DFT (r2SCAN) predicts that AgSn₂(PO₄)₃ (R3̄, rhombohedral) has a nearest-neighbour P–O distance of 1.52 angstrom, a nearest-neighbour Sn–O distance of 2.01 angstrom and a nearest-neighbour Ag–O distance of 2.54 angstrom. DFT (r2SCAN) gives Ba3Pt3Ga (C2/m) a nearest-neighbour Pt–Ga distance of 2.49 angstrom, a NN Pt–Pt separation of 2.87 angstrom and a nearest-neighbour Ba–Pt distance of 3.15 angstrom. DFT (r2SCAN) predicts that TaPd12In3 (P4/mmm) has a NN Pd–Pd separation of 2.74 angstrom, a nearest-neighbour Ta–Pd distance of 2.74 angstrom and a nearest-neighbour Pd–In distance of 2.80 angstrom. r2SCAN+rVV10 gives La6Si2BiTe3 (C2/m) a nearest-neighbour La–Si distance of 3.04 angstrom, a nearest-neighbour La–Bi distance of 3.22 angstrom and a nearest-neighbour La–Te distance of 3.23 angstrom. DFT (r2SCAN) predicts that LaPd₂Al₃ (Cmcm, orthorhombic) has a nearest-neighbour Pd–Al distance of 2.50 angstrom and a nearest-neighbour La–Al distance of 3.28 angstrom. DFT (r2SCAN) gives RuIr₃Ga₄ (Pmmm, orthorhombic) a nearest-neighbour Ru–Ga distance of 2.57 angstrom and a nearest-neighbour Ir–Ga distance of 2.59 angstrom. DFT (r2SCAN) predicts that Sc₅Ru₃ (P4/mmm, tetragonal) has a nearest-neighbour Sc–Ru distance of 2.69 angstrom. DFT (r2SCAN) predicts that Sr2ZrPd3Sb4 (P-4m2) has a nearest-neighbour Pd–Sb distance of 2.70 angstrom, a nearest-neighbour Zr–Sb distance of 2.83 angstrom and a nearest-neighbour Sr–Pd distance of 3.48 angstrom. DFT (r2SCAN) predicts that VO₂F (vanadium dioxide fluoride) (P2₁2₁2₁, orthorhombic) has a nearest-neighbour V–O distance of 1.64 angstrom and a nearest-neighbour V–F distance of 1.77 angstrom. DFT (r2SCAN) predicts that Ta6NbRu5 (Immm) has a nearest-neighbour Ta–Ru distance of 2.69 angstrom and a nearest-neighbour Ta–Nb distance of 2.74 angstrom. r2SCAN+rVV10 gives LiTl5Br6 (C2/m) a nearest-neighbour Li–Br distance of 2.76 angstrom and a nearest-neighbour Tl–Br distance of 3.18 angstrom. DFT (r2SCAN) gives Na₂CuBe₂O₄ (C2/m, monoclinic) a nearest-neighbour Be–O distance of 1.60 angstrom, a nearest-neighbour Cu–O distance of 1.93 angstrom and a nearest-neighbour Na–O distance of 2.27 angstrom. DFT (r2SCAN) predicts that CaYCuS₃ (P2₁/m, monoclinic) has a nearest-neighbour Cu–S distance of 2.33 angstrom, a nearest-neighbour Y–S distance of 2.70 angstrom and a nearest-neighbour Ca–S distance of 2.89 angstrom. DFT (r2SCAN) predicts that Ni2In-type ytterbium(II) hydride has a nearest-neighbour Yb–H distance of 2.15 angstrom. DFT (r2SCAN) gives ZrIr (Cmcm, orthorhombic) a nearest-neighbour Zr–Ir distance of 2.71 angstrom. r2SCAN+rVV10 gives CaAgScTe3 (Cmcm) a nearest-neighbour Ag–Te distance of 2.72 angstrom, a nearest-neighbour Sc–Te distance of 2.97 angstrom and a nearest-neighbour Ca–Te distance of 3.21 angstrom. DFT (r2SCAN) gives Sc₂MgSi₂ (P4/mbm, tetragonal) a NN Si–Si separation of 2.34 angstrom, a nearest-neighbour Mg–Si distance of 2.74 angstrom and a nearest-neighbour Sc–Si distance of 2.78 angstrom. DFT (r2SCAN) gives Hf4InAlC2 (P-6m2) a nearest-neighbour Hf–C distance of 2.25 angstrom, a nearest-neighbour Hf–Al distance of 3.00 angstrom and a nearest-neighbour Hf–In distance of 3.13 angstrom. DFT (r2SCAN) gives ErNbO₄ (erbium orthoniobate) (C2/c, monoclinic) a nearest-neighbour Nb–O distance of 1.85 angstrom and a nearest-neighbour Er–O distance of 2.29 angstrom. DFT (r2SCAN) predicts that Ba2PtCu6Ga (R-3m) has a nearest-neighbour Cu–Ga distance of 2.35 angstrom, a nearest-neighbour Pt–Cu distance of 2.54 angstrom and a nearest-neighbour Ba–Cu distance of 3.25 angstrom. r2SCAN+rVV10 predicts that CaAgUSe₄ (Imma, orthorhombic) has a nearest-neighbour Ag–Se distance of 2.63 angstrom, a nearest-neighbour U–Se distance of 2.69 angstrom and a nearest-neighbour Ca–Se distance of 2.90 angstrom. r2SCAN+U+rVV10 gives CsAgV₂Cl₈ (P3̄, trigonal) a nearest-neighbour V–Cl distance of 2.23 angstrom, a nearest-neighbour Ag–Cl distance of 2.71 angstrom and a nearest-neighbour Cs–Cl distance of 3.70 angstrom. r2SCAN+rVV10 gives K₃Tl₂GaBr₆ (C2/m, monoclinic) a nearest-neighbour Ga–Br distance of 3.19 angstrom, a nearest-neighbour K–Br distance of 3.22 angstrom and a nearest-neighbour Tl–Br distance of 3.28 angstrom. DFT (r2SCAN) gives Li₂MgPt₂Si₂ (R3̄m, rhombohedral) a nearest-neighbour Pt–Si distance of 2.42 angstrom, a nearest-neighbour Li–Pt distance of 2.70 angstrom and a nearest-neighbour Mg–Pt distance of 2.79 angstrom. r2SCAN+rVV10 predicts that KAuSe3 (C2/c) has a nearest-neighbour Au–Se distance of 2.42 angstrom, a NN Se–Se separation of 2.42 angstrom and a nearest-neighbour K–Au distance of 3.23 angstrom. DFT (r2SCAN) predicts that Zr₅CAs₃ (P6₃/mcm, hexagonal) has a nearest-neighbour Zr–C distance of 2.33 angstrom and a nearest-neighbour Zr–As distance of 2.78 angstrom. r2SCAN+rVV10 gives C₄H₅F₂NO₂ (P2₁/c, monoclinic) a nearest-neighbour H–N distance of 1.02 angstrom, a nearest-neighbour C–H distance of 1.09 angstrom, a nearest-neighbour C–O distance of 1.23 angstrom and a nearest-neighbour C–F distance of 1.37 angstrom. DFT (r2SCAN) predicts that Y₅Pt (C2/m, monoclinic) has a nearest-neighbour Y–Pt distance of 2.90 angstrom and a NN Y–Y separation of 3.39 angstrom. DFT (r2SCAN) predicts that V₂Co₃Zn₂ (R3̄m, rhombohedral) has a nearest-neighbour V–Co distance of 2.29 angstrom and a nearest-neighbour Co–Zn distance of 2.47 angstrom. DFT (r2SCAN) gives Zr₃Zn₃Ga₂ (Cmcm, orthorhombic) a nearest-neighbour Zn–Ga distance of 2.46 angstrom and a nearest-neighbour Zr–Zn distance of 2.81 angstrom. DFT (r2SCAN) predicts that SrAuGe (Pmmm, orthorhombic) has a NN Ge–Ge separation of 2.46 angstrom, a nearest-neighbour Au–Ge distance of 2.57 angstrom and a nearest-neighbour Sr–Au distance of 3.33 angstrom. DFT (r2SCAN) predicts that Ba5(BO3)3F (Pnma) has a nearest-neighbour B–O distance of 1.38 angstrom, a nearest-neighbour Ba–F distance of 2.62 angstrom and a nearest-neighbour Ba–O distance of 2.62 angstrom.